Calculated properties

compound; symmetry; theory; result
TaIr2; Cmmm, #65; r²SCAN; "interband ε2 (0.5 eV) 38; interband ε2 (0.75 eV) 27; interband ε2 (1 eV) 26; interband ε2 (1.25 eV) 28; interband ε2 (1.5 eV) 33; interband ε2 (2 eV) 31"
Ba2Pd3ZnGe4; P-4m2, #115; r²SCAN; "interband ε2 (3 eV) 6.3; interband ε2 (5 eV) 6.8"
Ag2MgTeS4; Imma, #74; r²SCAN; "interband ε2 (0.5 eV) 0.89; interband ε2 (0.75 eV) 4.6; interband ε2 (1 eV) 12; interband ε2 (1.25 eV) 14; interband ε2 (1.5 eV) 20; interband ε2 (2 eV) 19"
Sc6Se2S3; C2/m, #12; r²SCAN; "interband ε2 (3 eV) 3.3; interband ε2 (5 eV) 5.1"
Ti4O3N; Pm-3m; r²SCAN; "interband ε2 (0.5 eV) 80; interband ε2 (0.75 eV) 44; interband ε2 (1 eV) 37; interband ε2 (1.25 eV) 19; interband ε2 (1.5 eV) 14; interband ε2 (2 eV) 8.1"
EuHfRh2; P4/mmm; r²SCAN; "interband ε2 (3 eV) 9.6; interband ε2 (5 eV) 11"
Y3Rh2Cu; P4/mmm, #123; r²SCAN; "interband ε2 (3 eV) 8.5; interband ε2 (5 eV) 10"
Y3TiPt12; P4/mmm, #123; r²SCAN; "interband ε2 (0.5 eV) 23; interband ε2 (0.75 eV) 19; interband ε2 (1 eV) 18; interband ε2 (1.25 eV) 31; interband ε2 (1.5 eV) 26; interband ε2 (2 eV) 32"
La6SbSe2S3; C2/m, #12; r²SCAN+rVV10; "interband ε2 (0.5 eV) 70; interband ε2 (0.75 eV) 35; interband ε2 (1 eV) 12; interband ε2 (1.25 eV) 5.6; interband ε2 (1.5 eV) 3.4; interband ε2 (2 eV) 2.7"
InHfTe2; R3m; r²SCAN+rVV10; "interband ε2 (3 eV) 9.8; interband ε2 (5 eV) 11"
ZrPd8Sn2; C2/m, #12; r²SCAN; "interband ε2 (3 eV) 15; interband ε2 (5 eV) 7.1"
CoPtBe2; Fm-3m, #225; r²SCAN; "interband ε2 (3 eV) 15; interband ε2 (5 eV) 5.8"